Calculated properties

Pnma Sr2Si(100) on I41/a BaAu2O4(110) was studied in r²SCAN+rVV10, where its work of separation equals 3.05 J/m², its shortest distance across equals 2.27 Å and its interface dipole equals -2.61 eV.
NaSi2N3 (No. 144) was studied in G0W0 from r²SCAN, where its calculated least direct gap by G0W0 with spin-orbit coupling equals 5.22 eV and its calculated excess of the least direct gap over the band gap by G0W0 with spin-orbit coupling equals 0.01 eV.
Within DFT (r2SCAN), Al/BeTe(001) is found to have an interface energy of 0.698 J/m².
Y2O3(110) grown on tetragonal ZrO2(100) was studied in r²SCAN+rVV10 with HSE06 band edges, where its valence offset (film less substrate) equals -0.231 eV and its conduction offset (film less substrate) equals -0.245 eV.
a Ge/Si0.75Ge0.25 heterostructure on Si0.5Ge0.5(001) was studied in HSE06 + spin-orbit coupling, where its electron barrier from the first layer into the second equals -0.476 eV, its hole barrier from the first layer into the second equals 0.665 eV, its calculated first layer's gap equals 0.681 eV and its calculated second layer's gap equals 0.869 eV.
Within HSE06 + spin-orbit coupling, an Al0.6875Ga0.3125N/AlN heterostructure on Al0.375Ga0.625N(10−10) is found to have an electron barrier from the first layer into the second of 0.459 eV, a calculated first layer's gap of 4.55 eV and a calculated second layer's gap of 5.37 eV.
Within r²SCAN+rVV10 with HSE06 band edges, Fm-3m NiSi2(110) on F-43m GaP(110) (remark: this method failed a lab check: a barrier's change between two metals on one substrate) is found to have an electron barrier of 1.05 eV and a hole barrier of 1.16 eV.
Ca4Sb2O(001) grown on CsPbF3(100), coincidence cell 3 was studied in r²SCAN+rVV10 with HSE06 band edges, where its valence offset (film less substrate) equals 1.24 eV and its conduction offset (film less substrate) equals -0.161 eV.
Within r²SCAN+rVV10 with HSE06 band edges, KCl(100) grown on MgTe(10-10) is found to have a valence offset (film less substrate) of -2.90 eV and a conduction offset (film less substrate) of 0.576 eV.
PbCl2(001) grown on Rb2PtS2(001) was studied in r²SCAN+rVV10 with HSE06 band edges, where its valence offset (film less substrate) equals -2.51 eV and its conduction offset (film less substrate) equals -0.661 eV.
a SrSe(100)/FeAs2(101) junction was studied in r²SCAN+rVV10, where its work of separation equals 0.689 J/m², its shortest distance across equals 2.95 Å and its interface dipole equals -1.18 eV.
the Ru(0001)–Zr-terminated Zr2SnC(0001) (211 MAX structure) interface was studied in r²SCAN+rVV10, where its work of separation equals 5.01 J/m², its work of adhesion (at most twice the metal's surface energy) equals 5.01 J/m², its contact angle equals 57.0 degrees and its spacing equals 2.41 Å.
TaCrBe (No. 74) was studied in DFT (PBEsol), where its shear modulus equals 108 GPa and its Young's modulus equals 278 GPa.
Within r²SCAN+rVV10 with HSE06 band edges, InGaP2(112) [zincblende (110)] grown on ErNiSb(110) (remark: 4f levels left out) is found to have a valence offset (film less substrate) of -0.532 eV and a conduction offset (film less substrate) of 0.852 eV.
an Ag(111)/HfIr3(111) junction was studied in r²SCAN+rVV10, where its work of separation equals 3.22 J/m², its shortest distance across equals 2.85 Å and its contact potential equals -0.228 eV.
Within r²SCAN+rVV10, Sc4Bi3Te (No. 65) is found to have a bulk modulus of 67 GPa.